Crystal	Space group	Theory	Result
orthorhombic AgHgVO<sub>4</sub>	Imma	r2SCAN+U	theoretical density 6.96 g/cm³; ΔE vs. competing phases 30 meV per atom
orthorhombic Rb<sub>3</sub>Pt<sub>4</sub>In<sub>3</sub>	Cmmm	DFT (r2SCAN)	cell volume per atom 28.4 A^3/atom
orthorhombic Pd<sub>2</sub>Sb	Pnma	DFT (r2SCAN)	B<sub>0</sub> 131 GPa
monoclinic Bi<sub>2</sub>ZnFeO<sub>6</sub>	Pm	r2SCAN+U	theoretical density 7.97 g/cm³; ΔE vs. competing phases 88 meV per atom